orthorhombic Ba3Ti2ZrO9 (No. 65)
functional: MACE-MPA-0 (machine-learned potential)
formation energy from the elements: -3.26 eV atom⁻¹

trigonal In3GaSe3S (No. 156), (0001) in-plane biaxial strain of -1.2%
functional: vdW-DF-cx
calculated electronic band gap: 0.56 eV

MgZnO2 (P3m1), +1.2% uniaxial strain along [0001]
functional: DFT (PBE)
cell parameter a: 3.288 Å
c lattice constant: 5.270 Å
mass per unit volume: 4.095 g/cm^3
average nearest-neighbor distance: 1.998 Å
minimum first-shell distance around Mg: 1.986 Å
longest Mg bond length in the first coordination shell: 2.008 Å

Pd2Ni5 (R-3m), no spin
functional: DFT (PBEsol)
average volume per atom: 11.7 A^3/atom

γ-LiAlO2, (001) in-plane biaxial strain of +1.6%
functional: PBE0@PBE
calculated Eg (direct): 7.081 eV

rhombohedral Sn5C4Ge (No. 160), at 10 gigapascals
functional: DFT-LDA
electronic density of states near the Fermi level (within about 0.2 eV): 0.134 states/eV per atom

Zr2P3I3 (Pm)
functional: RPBE
calculated electronic band gap: 0.00 eV

tetragonal BaSc2HfO6 (No. 123)
functional: r2SCAN+rVV10
remark: doubtful: it includes the strain energy of another functional's geometry
formation energy from the elements: -3.22 eV atom⁻¹

rock-salt TiC, at the lattice parameters of TiN
functional: PET-MAD-S 1.6 (machine-learned potential)
bulk modulus K: 317 GPa
observed: unstrained TiC (NaCl structure, Fm-3m): bulk modulus 242 GPa (from elastic constants)

monoclinic GeWSe4 (No. 10)
functional: PET-OMat-S (machine-learned potential)
remark: doubtful: it includes the strain energy of another functional's geometry
formation energy from the elements: -0.23 eV atom⁻¹

trigonal MnPtSe2 (No. 164)
functional: DFT-LDA
average volume per atom: 16.9 A^3/atom

SrZrO3 (R3m)
functional: DFT (PBE)
mass per unit volume: 5.154 g/cm^3
average nearest-neighbor distance: 2.185 Å
cell parameter a: 5.895 Å
c lattice constant: 7.286 Å
average of the 6 shortest interatomic distances from the Zr site: 2.094 Å
observed: SrZrO3 (Pnma): density 5.48 g/cm³

CsCl-type PdAl
functional: DFT (r2SCAN)
bulk modulus K: 173 GPa

trigonal In3Al3N4As2 (No. 156)
functional: DFT (PBEsol)
average volume per atom: 16.7 A^3/atom

monoclinic K2VTa6O18 (No. 12)
functional: DFT (r2SCAN)
highest spin magnetic moment among all atomic sites: 0.950 μ_B

trigonal Mo2S3Te (No. 156), uniaxial strain ε = +1.5% along [0001]
functional: PET-OMAD-S+D3(BJ) (machine-learned potential)
energy difference ΔE with respect to the unstrained lattice: 1.009 meV atom⁻¹
σ (uniaxial, tension positive): 1.234 GPa

trigonal Co3Ni4Si4 (No. 156)
functional: MACE-MPA-0 (machine-learned potential)
wavenumber of the lowest-lying optical phonon at the Brillouin zone centre (negative if imaginary): 72.97 cm^-1

orthorhombic In2Te3 (No. 44), uniaxial strain ε = +3% along [001]
functional: PBEsol0
calculated Eg (direct): 1.274 eV
observed: unstrained In2Te3 (F-43m): smallest direct gap 1.14 eV (298 K)

orthorhombic ZrPdSi2 (No. 31), uniaxial strain ε = +2% along [001]
functional: DFT (PBEsol)
average volume per atom: 15.5 A^3/atom

zinc-blende HfC (F-43m), +2.4% uniaxial strain along [111]
functional: DFT (PBEsol)
remark: without LO-TO splitting
ω_max(Γ): 563 cm^-1

CsInOS (Pmm2), at 1.5 GPa
functional: HSE06@PBE
calculated electronic band gap: 1.29 eV

triclinic HFeO2 (No. 2)
functional: r2SCANh
calculated electronic band gap: 2.50 eV

trigonal HfMoCO (No. 156)
functional: DFT (r2SCAN)
remark: doubtful: it includes the strain energy of another functional's geometry
formation energy from the elements: -1.10 eV atom⁻¹

tetragonal GaAlAs2 (No. 115), at the lattice parameters of GaAlP2
functional: DFT (PBE)
calculated electronic band gap: 1.28 eV